{"formula": "BaAu2InSn", "sg": "P4/nmm", "case": "(110) surface, 9.8 Å film", "xc": "TASK", "density of states within about 0.2 eV of the Fermi level [states/eV per atom]": 0.347}
{"formula": "Sr4S3", "sg": "R-3m", "case": "(10-11) surface, 3.6 Å film", "xc": "DFT (PBEsol)", "density of states within about 0.2 eV of the Fermi level [states/eV per atom]": 0.450}
{"formula": "Sc3In2Se6 (scandium indium selenide)", "case": "(010) slab, thickness ≈ 12 Å, indices referred to the ordered cell", "xc": "HISS+SOC", "density of states within about 0.2 eV of the Fermi level [states/eV per atom]": 0.173}
{"formula": "YAlC (yttrium aluminum carbide)", "sg": "Cmcm", "case": "(110) surface, 16.2 Å thick layer", "xc": "DFT (r2SCAN)", "density of states within about 0.2 eV of the Fermi level [states/eV per atom]": 0.378}
{"formula": "ZrTaC2 (zirconium tantalum carbide)", "sg": "Pmmn", "case": "(010) surface, 9.1 Å thick layer", "xc": "DFT (r2SCAN)", "density of states within about 0.2 eV of the Fermi level [states/eV per atom]": 0.191}
{"formula": "BaY2S3 (barium yttrium sulfide)", "sg": "P-3m1", "case": "(10-10) surface, 3.4 Å thick layer", "xc": "DFT (r2SCAN)", "density of states within about 0.2 eV of the Fermi level [states/eV per atom]": 0.826}
{"formula": "BaMg3", "sg": "P63/mmc", "xc": "DFT (r2SCAN)", "density of states within about 0.2 eV of the Fermi level [states/eV per atom]": 0.895}
{"formula": "HfNbCSn", "case": "(10-10) slab, thickness ~8 Å, Pb replacing the outermost Sn atoms", "xc": "HISS", "density of states within about 0.2 eV of the Fermi level [states/eV per atom]": 0.491}
{"formula": "Y2SbTe", "sg": "P4/mmm", "xc": "hybrid DFT (HSE06)", "density of states within about 0.2 eV of the Fermi level [states/eV per atom]": 0.321, "mean Fermi velocity [10⁵ m/s]": 8.289}
{"formula": "Mg-La-Au-Zn compound MgLaAu2Zn2", "sg": "P-3m1", "xc": "DFT (PBEsol)", "density of states within about 0.2 eV of the Fermi level [states/eV per atom]": 0.591}
{"formula": "IrPdSi2 (iridium palladium silicide)", "sg": "P21/m", "case": "(110) surface, 8.8 Å thick layer", "xc": "optB86b-vdW", "density of states within about 0.2 eV of the Fermi level [states/eV per atom]": 0.438}
{"formula": "Mn-Ni-Cu compound MnNi2Cu", "sg": "I4/mmm", "xc": "hybrid DFT (HSE06)", "density of states within about 0.2 eV of the Fermi level [states/eV per atom]": 0.339, "spin polarisation near the Fermi level [%]": -34.52, "largest spin moment on one atom [μB]": 3.954}
{"formula": "Fe-Co compound Fe7Co2", "sg": "P-3m1", "case": "(0001) surface, 21.8 Å thick layer", "xc": "DFT (r2SCAN)", "density of states within about 0.2 eV of the Fermi level [states/eV per atom]": 0.472, "spin polarisation near the Fermi level [%]": -39.55, "largest spin moment on one atom [μB]": 3.063}
{"formula": "Rh3In", "sg": "Pmmn", "case": "(100) surface, 6.8 Å film", "xc": "hybrid DFT (HSE06)", "density of states within about 0.2 eV of the Fermi level [states/eV per atom]": 0.818}
{"formula": "Fe-Pd-Zn compound FePd2Zn", "case": "(110) slab, thickness ~8 Å, In replacing the outermost Zn atoms", "xc": "DFT (PBEsol)", "remark": "doubtful", "density of states within about 0.2 eV of the Fermi level [states/eV per atom]": 0.615, "spin polarisation near the Fermi level [%]": -54.69}
{"formula": "Ta-Nb compound Ta3Nb8", "sg": "C2/m", "case": "(001) surface, 18.6 Å thick layer", "xc": "rev-vdW-DF2", "density of states within about 0.2 eV of the Fermi level [states/eV per atom]": 1.365}
{"formula": "HfNb3CN2", "sg": "Imm2", "xc": "hybrid DFT (HSE06)", "density of states within about 0.2 eV of the Fermi level [states/eV per atom]": 0.361}
{"formula": "HfZrTaSe6", "sg": "R3", "case": "sheet, 2 layers", "xc": "r²SCAN+D3(BJ)", "density of states within about 0.2 eV of the Fermi level [states/eV per atom]": 0.410}
{"formula": "Pd-Au compound Pd3Au4", "sg": "Immm", "case": "(010) surface, 5.9 Å thick layer", "xc": "hybrid DFT (HSE06)", "density of states within about 0.2 eV of the Fermi level [states/eV per atom]": 0.327}
{"formula": "La-Ni-Cu compound La3Ni7Cu2", "sg": "C2/m", "case": "(100) surface, 8.2 Å thick layer", "xc": "HISS", "density of states within about 0.2 eV of the Fermi level [states/eV per atom]": 0.417}
{"formula": "Rh-Al compound Rh3Al", "sg": "I4/mmm", "case": "(100) surface, 7.6 Å thick layer", "xc": "DFT (LDA)", "density of states within about 0.2 eV of the Fermi level [states/eV per atom]": 1.122}
{"formula": "Pt-Cu-Zn compound PtCuZn3", "sg": "C2/c", "case": "(001) surface, 8.7 Å thick layer", "xc": "DFT (r2SCAN)", "remark": "doubtful", "density of states within about 0.2 eV of the Fermi level [states/eV per atom]": 0.341}
{"formula": "TiNiSi-type MnCoGe", "case": "(001) surface, 7.0 Å thick layer", "xc": "DFT (PBEsol)", "density of states within about 0.2 eV of the Fermi level [states/eV per atom]": 0.704, "spin polarisation near the Fermi level [%]": -18.97, "largest spin moment on one atom [μB]": 3.186}
{"formula": "Sc2Rh6B (scandium rhodium boride)", "sg": "Fm-3m", "xc": "DFT (r2SCAN)", "density of states within about 0.2 eV of the Fermi level [states/eV per atom]": 0.602}
{"formula": "Au2SnSb", "sg": "R-3m", "xc": "hybrid DFT (HSE06)", "density of states within about 0.2 eV of the Fermi level [states/eV per atom]": 0.381, "mean Fermi velocity [10⁵ m/s]": 11.28}
{"formula": "Fe-Rh-Pd-Zn compound FeRhPdZn", "sg": "F-43m", "case": "(110) surface, 8.4 Å thick layer", "xc": "HISS", "density of states within about 0.2 eV of the Fermi level [states/eV per atom]": 0.141, "largest spin moment on one atom [μB]": 3.619}
{"formula": "Mg-Ag-Cu compound MgAg2Cu", "case": "(110) slab, thickness ~11 Å, Cd replacing the outermost Ag atoms", "xc": "hybrid DFT (HSE06)", "density of states within about 0.2 eV of the Fermi level [states/eV per atom]": 0.305}
{"formula": "WCrO4", "sg": "Cmmm", "case": "(010) surface, 6.7 Å film", "xc": "DFT (r2SCAN)", "remark": "not the ground state", "density of states within about 0.2 eV of the Fermi level [states/eV per atom]": 0.254, "spin polarisation near the Fermi level [%]": 79.74, "largest spin moment on one atom [μB]": 2.845}
{"formula": "ZrCoBC", "sg": "P4/nmm", "case": "(100) surface, 10.1 Å thick layer", "xc": "DFT (r2SCAN)", "density of states within about 0.2 eV of the Fermi level [states/eV per atom]": 0.433}
{"formula": "Co-Pd-Ni compound Co3PdNi2", "sg": "P4/mmm", "xc": "hybrid DFT (HSE06)", "density of states within about 0.2 eV of the Fermi level [states/eV per atom]": 0.506, "spin polarisation near the Fermi level [%]": -58.23, "largest spin moment on one atom [μB]": 2.184}
{"formula": "Ta-Pt compound TaPt2", "sg": "I4/mmm", "case": "(001) surface, 4.2 Å thick layer", "xc": "r²SCAN+SOC", "density of states within about 0.2 eV of the Fermi level [states/eV per atom]": 1.131}
{"formula": "FeCr2Se4 (iron chromium selenide)", "sg": "C2/m", "case": "(110) surface, 6.8 Å thick layer", "xc": "DFT (LDA)", "density of states within about 0.2 eV of the Fermi level [states/eV per atom]": 0.885, "spin polarisation near the Fermi level [%]": -8.47, "largest spin moment on one atom [μB]": 3.210}